DFT results

compound & symmetry & case & functional & remark & result & lab value \\
\hline
Sc2InN3 & Immm, orthorhombic & - & LDA & without LO-TO splitting & highest-frequency Γ mode without LO–TO splitting 562 cm⁻¹ & - \\
ordered In0.125Al0.875N & Cm, monoclinic & +1.6% strain along [100], no Poisson relaxation & PET-OMat-S (machine-learned potential) & - & strain energy 2.903 meV/atom; σ (uniaxial, tension positive) 5.136 GPa & - \\
MgSiS3 & - & sheet & rev-vdW-DF2 & - & average nearest-neighbour interatomic distance 2.373 Å; height difference Δz between the highest and lowest atoms 6.028 Å; cell length a 3.449 Å; ⟨d⟩ from the Mg site to its 3 NNs 2.370 Å & - \\
HfC & P63mc, hexagonal & - & PBEsol & - & density ρ 10.25 g/cm^3; average nearest-neighbour interatomic distance 2.149 Å; cell length a 3.593 Å; unit cell dimension c 16.57 Å; ⟨d⟩ from the Hf site to its 4 NNs 2.160 Å & HfC (cubic, Fm-3m): density = 12.76 g/cm³ (theoretical (fully dense)) \\